First-principles data

| formula | case | theory | remark | result |
|---|---|---|---|---|
| surface reaction CH2CH(CH)O(ads) + O(ads) → CHCH(CH)O(ads) + OH(ads) on Ir(100) | - | harmonic transition-state theory on rev-vdW-DF2 | this method missed its lab check on barriers | log10 of the forward rate coefficient in s⁻¹ per surface site at 200 °C, for unit coverages of the reactants 3.2; log10 of the forward rate coefficient in s⁻¹ per surface site at 300 °C, for unit coverages of the reactants 4.9; log10 of the forward rate coefficient in s⁻¹ per surface site at 400 °C, for unit coverages of the reactants 6.2; common logarithm of the rate constant of the back reaction in s⁻¹ per site, at 300 °C and unit coverages 3.9 |
| decomposition of adsorbed Ru(acac)3 to adsorbed Ru(acac)2 and adsorbed acetylacetonate on the ruthenium (10-15) surface precovered with 5.9 aluminum atoms per square nanometer | 1.69 nm² cell, acac: acetylacetonate | harmonic transition-state theory on rev-vdW-DF2 | this method missed its lab check on clean surfaces' barriers; a lower path, on which other bonds change too, may exist; may be too fast, as any rise to the separated fragments isn't counted | log10(k_f/s⁻¹) at 200 °C -2.2; log10(k_f/s⁻¹) at 300 °C 0.6; log10(k_f/s⁻¹) at 400 °C 2.6; log10 of the reactive sticking coefficient at 300 °C 0.0 |